First-principles data

Within r2SCAN+rVV10, the ligand transfer F* + SiHCl(CH3)2 → Cl* + SiHF(CH3)2, which hands Cl to the added Hf atom (originally bonded to 6 F) on HfF4(100) with one added HfF4 unit (surface unit cell of 1.52 nm²) is found to have a bond length of the newly formed Cl–Hf bond in the product state of 2.33 Å.